{"formula": "orthorhombic CsRbPb2I6", "sg": "Pmn2_1, orthorhombic", "xc": "DFT-PBEsol", "hole effective mass mh* harmonically averaged over directions [m₀]": 0.758, "G_Hill [GPa]": 6.34, "Young's modulus (Voigt–Reuss–Hill average) [GPa]": 16.44, "ν (Hill average)": 0.296, "polycrystalline longitudinal elastic wave velocity vl [km/s]": 2.012}
{"formula": "monoclinic Sr3CaSe8", "sg": "P2, monoclinic", "xc": "AM05", "remark": "doubtful: the gap is so narrow that the bands may be inverted", "hole effective mass mh* harmonically averaged over directions [m₀]": 0.867}
{"formula": "orthorhombic BaSrCaF6", "sg": "Imm2, orthorhombic", "xc": "TASK", "remark": "doubtful", "hole effective mass mh* harmonically averaged over directions [m₀]": 4.373}
{"formula": "rhombohedral Sr3VAsO8", "sg": "R3m, rhombohedral", "xc": "r2SCAN+D3(BJ)-ATM", "remark": "doubtful", "hole effective mass mh* harmonically averaged over directions [m₀]": 2.293}
{"formula": "tetragonal Li4OI2", "sg": "I4/mmm, tetragonal", "xc": "r2SCAN+D3(BJ)-ATM", "remark": "doubtful", "hole effective mass mh* harmonically averaged over directions [m₀]": 1.117}
{"formula": "monoclinic BaSr2CaSe4", "sg": "P2/m, monoclinic", "xc": "DFT-PBEsol", "hole effective mass mh* harmonically averaged over directions [m₀]": 0.464, "G_Hill [GPa]": 27.80, "Young's modulus (Voigt–Reuss–Hill average) [GPa]": 69.22, "ν (Hill average)": 0.245, "polycrystalline longitudinal elastic wave velocity vl [km/s]": 4.222}
{"formula": "tetragonal AgZnAsS4", "sg": "I-4, tetragonal", "xc": "DFT-r2SCAN", "hole effective mass mh* harmonically averaged over directions [m₀]": 1.108}
{"formula": "BaLaScHfO6", "sg": "R3", "xc": "DFT-PBEsol", "hole effective mass mh* harmonically averaged over directions [m₀]": 2.029, "G_Hill [GPa]": 47.16, "Young's modulus (Voigt–Reuss–Hill average) [GPa]": 125.6, "elastic stiffness c11 [GPa]": 215.0, "elastic stiffness c12 [GPa]": 109.3, "elastic stiffness c13 [GPa]": 80.81}
{"formula": "monoclinic Cs3RbCu2P2", "sg": "Pm, monoclinic", "xc": "rev-vdW-DF2", "hole effective mass mh* harmonically averaged over directions [m₀]": 1.032}
{"formula": "monoclinic KNa5H4F2", "sg": "Cm, monoclinic", "xc": "DFT-HSE06", "remark": "doubtful", "hole effective mass mh* harmonically averaged over directions [m₀]": 2.473}
{"formula": "trigonal PbHgS2", "sg": "P3m1, trigonal", "xc": "DFT-PBEsol", "hole effective mass mh* harmonically averaged over directions [m₀]": 0.787}
{"formula": "NaMgAsO4", "sg": "I-4", "xc": "DFT-PBEsol", "remark": "doubtful", "hole effective mass mh* harmonically averaged over directions [m₀]": 7.512}
{"formula": "NaAuICl", "sg": "R3m", "xc": "WC", "hole effective mass mh* harmonically averaged over directions [m₀]": 1.209}
{"formula": "rhombohedral Na2HgSnCl6", "sg": "R3, rhombohedral", "xc": "DFT-PBEsol", "hole effective mass mh* harmonically averaged over directions [m₀]": 1.141, "G_Hill [GPa]": 7.49, "Young's modulus (Voigt–Reuss–Hill average) [GPa]": 20.61, "elastic stiffness c11 [GPa]": 37.67, "elastic stiffness c12 [GPa]": 23.12}
{"formula": "tetragonal KNa3S2", "sg": "P-4m2, tetragonal", "xc": "r2SCAN+D4", "remark": "doubtful", "hole effective mass mh* harmonically averaged over directions [m₀]": 4.616}
{"formula": "rhombohedral MgBeZn2S4", "sg": "R3m, rhombohedral", "xc": "DFT-PBEsol", "hole effective mass mh* harmonically averaged over directions [m₀]": 0.522, "G_Hill [GPa]": 30.60, "Young's modulus (Voigt–Reuss–Hill average) [GPa]": 80.81, "elastic stiffness c11 [GPa]": 121.2, "elastic stiffness c12 [GPa]": 52.25}
{"formula": "monoclinic SnPt2Se6", "sg": "C2/m, monoclinic", "xc": "optB88-vdW", "remark": "doubtful: the gap is so narrow that the bands may be inverted", "hole effective mass mh* harmonically averaged over directions [m₀]": 0.323}
{"formula": "cubic Mg6SiO8", "sg": "Fm-3m, cubic", "xc": "DFT-PBEsol", "hole effective mass mh* harmonically averaged over directions [m₀]": 2.454, "G_Hill [GPa]": 112.1, "Young's modulus (Voigt–Reuss–Hill average) [GPa]": 269.1, "elastic stiffness c11 [GPa]": 275.7, "elastic stiffness c12 [GPa]": 86.58}
{"formula": "triclinic NaGaGeSeS3", "sg": "P1, triclinic", "xc": "DFT-PBEsol", "hole effective mass mh* harmonically averaged over directions [m₀]": 0.835, "G_Hill [GPa]": 10.97, "Young's modulus (Voigt–Reuss–Hill average) [GPa]": 28.59, "max. Γ phonon freq. (computed cell) [1/cm]": 386.8, "enthalpy of mixing ΔH_mix from the I-4 end members NaGaGeS4 and NaGaGeSe4 [meV/atom]": 0.022, "ν (Hill average)": 0.302}
{"formula": "tetragonal Li2BeSnS4", "sg": "I-4, tetragonal", "xc": "DFT-PBEsol", "hole effective mass mh* harmonically averaged over directions [m₀]": 0.639, "G_Hill [GPa]": 21.77, "Young's modulus (Voigt–Reuss–Hill average) [GPa]": 56.46, "elastic stiffness c11 [GPa]": 66.33, "elastic stiffness c12 [GPa]": 29.66}
{"formula": "tetragonal LaAuOSe", "sg": "P4/nmm, tetragonal", "xc": "DFT-r2SCAN", "hole effective mass mh* harmonically averaged over directions [m₀]": 0.453}
{"formula": "rhombohedral CaHgAsCl", "sg": "R-3m, rhombohedral", "xc": "r2SCAN+D3(BJ)", "remark": "doubtful: the gap is so narrow that the bands may be inverted", "hole effective mass mh* harmonically averaged over directions [m₀]": 0.222}
{"formula": "tetragonal Zn2GeSiN4", "sg": "I-42m, tetragonal", "xc": "LAK", "hole effective mass mh* harmonically averaged over directions [m₀]": 1.303}
{"formula": "CsScMnCl6", "sg": "P312", "xc": "r2SCAN+rVV10", "remark": "doubtful", "hole effective mass mh* harmonically averaged over directions [m₀]": 5.020}
{"formula": "monoclinic Zn2Sn2As3Sb", "sg": "C2, monoclinic", "xc": "mBJ", "hole effective mass mh* harmonically averaged over directions [m₀]": 0.096}
{"formula": "Ge6SiO8", "sg": "F-43m", "xc": "DFT-r2SCAN", "hole effective mass mh* harmonically averaged over directions [m₀]": 3.426}
{"formula": "orthorhombic GaAl2P2Sb", "sg": "Imm2, orthorhombic", "xc": "DFT-r2SCAN", "hole effective mass mh* harmonically averaged over directions [m₀]": 0.260}
{"formula": "tetragonal Fr2MoOCl5", "sg": "I4mm, tetragonal", "xc": "HLE17", "hole effective mass mh* harmonically averaged over directions [m₀]": 5.330, "maximum local spin moment [μB]": 0.974}
{"formula": "monoclinic La8Se11S", "sg": "Pm, monoclinic", "xc": "DFT-PBEsol", "hole effective mass mh* harmonically averaged over directions [m₀]": 0.480, "G_Hill [GPa]": 32.68, "Young's modulus (Voigt–Reuss–Hill average) [GPa]": 84.41, "max. Γ phonon freq. (computed cell) [1/cm]": 245.2, "enthalpy of mixing ΔH_mix from the Pnma end members La2S3 and La2Se3 [meV/atom]": 1.912, "ν (Hill average)": 0.291}
{"formula": "TiOsAl2", "sg": "F-43m", "xc": "DFT-PBEsol", "hole effective mass mh* harmonically averaged over directions [m₀]": 0.557}
{"formula": "KSrHgBi", "sg": "F-43m", "xc": "DFT-r2SCAN", "hole effective mass mh* harmonically averaged over directions [m₀]": 0.358}
{"formula": "monoclinic Li2LaYSe4", "sg": "P2/m, monoclinic", "xc": "MGGAC", "hole effective mass mh* harmonically averaged over directions [m₀]": 0.901}